DFT results

With DFT-PBEsol, we obtain for the (100) surface of K3VO4 in I-42m (8.3 Å film) a surface energy of 0.47 J/m2.

With DFT (r2SCAN), we obtain for the neutral Mo_Be defect (12-fold site) in Be12Mo in I4/mmm, no. 139 (supercell size: 52 atoms) a mean outward shift of the defect site's first shell of neighbours of 0.092 Å and a largest shift of a host atom of 0.249 Å.

With hybrid DFT (HSE06), we obtain for HoFe3C2 in P6/mmm, no. 191 a magnetic moment of 1.13 μB/atom.

With r2SCAN+D3(BJ)-ATM, we obtain for the Mg_In defect (next to 1 P and 3 Sb) in ordered In0.4Al0.6P0.6Sb0.4 in R3m, no. 160 (substitution level 1/8) (remark: doubtful: the moment doesn't fit the electron count, so bands are partly filled on this k-mesh) a net spin moment of the cell of 0.549 μB and a largest spin moment on one atom of 0.069 μB.

Calculations on Ni2In2Bi in P3m1, no. 156 with AM05 yield a density of states within about 0.4 eV of the Fermi level of 0.511 states/eV per atom.

Calculations on the neutral V_Cu defect (next to 9 Cu and 3 Si) in Cu5Si in P-62m, no. 189 (supercell size: 36 atoms) with DFT (r2SCAN) yield a density of states within about 0.4 eV of the Fermi level of 0.317 states/eV per atom.

With WC, we obtain for MgPtIn in F-43m a theoretical band gap of 0.00 eV.

Calculations on the (100) surface plane of PdSeI2 in P-1, no. 2 (12.3 Å thick film) with DFT (LDA) yield an ionization potential of 5.61 eV.